Simulation summary

Within r2SCAN meta-GGA, TaVIr₆Al₄ in I4/mmm is found to have a N(E) within ~0.4 eV of EF of 0.351 states/eV per atom, a highest Γ-point phonon frequency of the simulation cell of 401.9 cm-1 and a mixing enthalpy with respect to P4/mmm TaIr₃Al₂ and P4/mmm VIr₃Al₂ of -4.902 meV per atom.

Within DFT-LDA, Ta₂TiCo₉ in P3̄m1 ((0001) plane strained biaxially by -3%) is found to have a N(E) within ~0.4 eV of EF of 1.184 states/eV per atom.

Within LAK, In2AsN in P4/mmm is found to have a N(E) within ~0.4 eV of EF of 0.437 states/eV per atom.

Within GGA-PBEsol, Zr₂VC₃ in P4/mmm (in the Ta₂VC₃ lattice) is found to have a N(E) within ~0.4 eV of EF of 0.338 states/eV per atom.

Ca₂Ru₄Ge₂AsP in Amm2 was studied in SCAN+rVV10, where its N(E) within ~0.4 eV of EF equals 0.425 states/eV per atom and its mixing enthalpy with respect to I4mm CaRu₂GeAs and I4mm CaRu₂GeP equals 1.153 meV per atom.

Within DFT-LDA, hexagonal close-packed iridium is found to have a N(E) within ~0.4 eV of EF of 1.134 states/eV per atom.

LiCa₄P₃N₆ in Im3̄m (in the LiCa₄B₃N₆ lattice) was studied in SCAN+rVV10, where its N(E) within ~0.4 eV of EF equals 0.366 states/eV per atom.

Pt₁₀SnGe in P1̄ was studied in optB88-vdW, where its N(E) within ~0.4 eV of EF equals 0.863 states/eV per atom and its mixing enthalpy with respect to C2/m Pt₅Ge and C2/m Pt₅Sn equals 11.64 meV per atom.

HfSn₄Se₉Te in P3m1 (in the HfPt₄Se₉Te lattice) was studied in optB88-vdW, where its N(E) within ~0.4 eV of EF equals 0.176 states/eV per atom.

MnO (manganese(II) oxide) in R3m (in the CoO lattice) was studied in DFT-LDA, where its N(E) within ~0.4 eV of EF equals 0.555 states/eV per atom and its maximum site-projected spin moment equals 3.413 μ_B. Experimentally, unstrained MnO (rock-salt, Fm-3m) has an ordered moment of 4.7 μB (for Mn).

Y₂Mn₂FeCoGe₄ in C222 was studied in DFT-LDA, where its N(E) within ~0.4 eV of EF equals 0.795 states/eV per atom and its spin polarization P close to the Fermi level equals -16.26 %.

La₃ZnCdSn₂ in Imm2 was studied in HSE06 hybrid DFT, where its N(E) within ~0.4 eV of EF equals 0.662 states/eV per atom and its highest Γ-point phonon frequency of the simulation cell equals 207.4 cm-1.

Mg₄Sc₄ZnCu in Cmmm was studied in optB86b-vdW, where its N(E) within ~0.4 eV of EF equals 0.958 states/eV per atom.

ZrV₂N₃ in R32 was studied in r2SCAN+D3(BJ)-ATM, where its N(E) within ~0.4 eV of EF equals 0.453 states/eV per atom.

WGe2 in I4/mmm was studied in DFT-LDA, where its N(E) within ~0.4 eV of EF equals 0.265 states/eV per atom.

Within r2SCAN meta-GGA, Gd3GaO in Pm-3m (remark: not the ground state) is found to have a N(E) within ~0.4 eV of EF of 0.597 states/eV per atom, a spin polarization P close to the Fermi level of 27.72 % and a maximum site-projected spin moment of 7.140 μ_B.

VCr2 in Fd-3m was studied in r2SCAN+rVV10, where its N(E) within ~0.4 eV of EF equals 1.157 states/eV per atom.

Within r2SCAN meta-GGA, CoV in Pm3̄m is found to have a N(E) within ~0.4 eV of EF of 0.675 states/eV per atom, a spin polarization P close to the Fermi level of 71.07 % and a maximum site-projected spin moment of 1.549 μ_B.

ScCo₂In in Cmmm was studied in PBEsol+SOC, where its N(E) within ~0.4 eV of EF equals 0.539 states/eV per atom.

Within GGA-PBEsol, In₃Au₃AlAs₇ in R3m (in the In₃Ga₃AlAs₇ lattice) is found to have a N(E) within ~0.4 eV of EF of 0.450 states/eV per atom.

MoWCo₆ in Cmmm was studied in GGA-PBEsol, where its N(E) within ~0.4 eV of EF equals 1.103 states/eV per atom, its spin polarization P close to the Fermi level equals -16.85 %, its modulus of rigidity (Hill average) equals 142.2 GPa, its Young's modulus (Voigt–Reuss–Hill average) equals 365.4 GPa, its highest Γ-point phonon frequency of the simulation cell equals 276.6 cm-1 and its maximum site-projected spin moment equals 0.973 μ_B.

YLu₃Zr₂P₆ in Amm2 ((010) plane strained biaxially by -0.75%) was studied in r2SCAN meta-GGA, where its N(E) within ~0.4 eV of EF equals 0.251 states/eV per atom, its E(ε) − E(0) equals 2.049 meV per atom and its mean in-plane stress σ∥ (positive = tensile) equals -2.239 GPa.

Within DFT-LDA, Zr₃TiSe₂Te₆ in P2/m ((001) plane strained biaxially by +1%) is found to have a N(E) within ~0.4 eV of EF of 0.390 states/eV per atom.

Within GGA-PBEsol, L10 MnPd (uniaxial strain ε = +3% along [001]) is found to have a N(E) within ~0.4 eV of EF of 0.612 states/eV per atom, a highest Γ-point phonon frequency of the simulation cell of 213.9 cm-1, a maximum site-projected spin moment of 3.692 μ_B, an E(ε) − E(0) of 5.162 meV per atom and a uniaxial tensile stress (negative in compression) of 3.874 GPa. When unstrained MnPd (CuAuI type, P4/mmm) is measured, the ordered moment is 4.4 μB (for Mn, 298 K, neutron diffraction).

Within r2SCAN meta-GGA, Co₄Pt₂Ni₂AlSi₃ in Fmm2 is found to have a N(E) within ~0.4 eV of EF of 0.705 states/eV per atom, a modulus of rigidity (Hill average) of 65.47 GPa, a Young's modulus (Voigt–Reuss–Hill average) of 176.4 GPa, a highest Γ-point phonon frequency of the simulation cell of 438.4 cm-1, a νH of 0.347 and a speed of sound (longitudinal, polycrystalline) of 5.560 km/s.

Zr₄CoPd in I422 was studied in HSE06 hybrid DFT, where its N(E) within ~0.4 eV of EF equals 0.921 states/eV per atom and its highest Γ-point phonon frequency of the simulation cell equals 209.1 cm-1.

Within r2SCAN meta-GGA, ZrAuGa in P6̄m2 is found to have a N(E) within ~0.4 eV of EF of 0.308 states/eV per atom.

CuC2As3 in Cmcm was studied in DFT-LDA, where its N(E) within ~0.4 eV of EF equals 0.326 states/eV per atom.

Sr2Zn4AlGaGe2 in Amm2 was studied in GGA-PBEsol (remark: doubtful: it relaxed to a cell whose proportions differ from the given one's by over 8%), where its N(E) within ~0.4 eV of EF equals 0.238 states/eV per atom, its modulus of rigidity (Hill average) equals 43.52 GPa, its Young's modulus (Voigt–Reuss–Hill average) equals 106.0 GPa, its highest Γ-point phonon frequency of the simulation cell equals 323.2 cm-1, its mixing enthalpy with respect to I4mm SrZn₂GaGe and I4mm SrZn₂AlGe equals 1.667 meV per atom and its νH equals 0.218.

Within LDA+U, CaZn in Pm3̄m is found to have a N(E) within ~0.4 eV of EF of 0.646 states/eV per atom.

Y₄Hf₃ZrP₄ in C2/m was studied in r2SCAN meta-GGA, where its N(E) within ~0.4 eV of EF equals 0.804 states/eV per atom.

TaWMo2S8 in P3m1 was studied in HISS, where its N(E) within ~0.4 eV of EF equals 0.147 states/eV per atom.